Calculated properties

1. TiP2 [Pnma, No. 62], (210) surface: BEEF-vdW, on RPBE's structures adsorption energy ΔE_ads of CO calculated with the BEEF-vdW functional -1.00 eV
2. TiInB [P-6m2], (0001) surface, slab: large: BEEF-vdW, on RPBE's structures adsorption energy ΔE_ads of CO calculated with the BEEF-vdW functional -0.06 eV
3. Ni2TlS2 [I4/mmm, No. 139], (001) surface, slab: large: BEEF-vdW, on RPBE's structures adsorption energy ΔE_ads of CO calculated with the BEEF-vdW functional -0.70 eV
4. ordered Mo4Ga1.25Al1.75B4 [Cmm2, No. 35], (001) surface, slab: large: BEEF-vdW, on RPBE's structures adsorption energy ΔE_ads of CO calculated with the BEEF-vdW functional -0.41 eV
5. Ti2P3 [R-3m, No. 166], (0001) surface, slab: large: BEEF-vdW, on RPBE's structures adsorption energy ΔE_ads of CO calculated with the BEEF-vdW functional -0.62 eV
6. Sn2Zr3C2 [R-3m, No. 166], (0001) surface, slab: large: BEEF-vdW, on RPBE's structures adsorption energy ΔE_ads of CO calculated with the BEEF-vdW functional -0.19 eV
7. ordered Pt2Ga0.5Al0.5Ge [Pm, No. 6], (001) surface, slab: large: BEEF-vdW, on RPBE's structures adsorption energy ΔE_ads of CO calculated with the BEEF-vdW functional -0.76 eV
8. Ag2Os2Hf3 [I4/mmm, No. 139], (001) surface, slab: large: BEEF-vdW, on RPBE's structures (remark: relaxed again to a c axis 13% longer than its try's) adsorption energy ΔE_ads of CO calculated with the BEEF-vdW functional -0.12 eV
9. Ti8P9 [C2/m, No. 12], (13-1) surface: BEEF-vdW, on RPBE's structures adsorption energy ΔE_ads of CO calculated with the BEEF-vdW functional -0.91 eV
10. TiGeSi [Cmcm, No. 63], (010) surface: BEEF-vdW, on RPBE's structures adsorption energy ΔE_ads of CO calculated with the BEEF-vdW functional -0.88 eV
11. tetragonal MnFeAs [P4/nmm], (001) surface, slab: large: BEEF-vdW, on RPBE's structures adsorption energy ΔE_ads of CO calculated with the BEEF-vdW functional -0.93 eV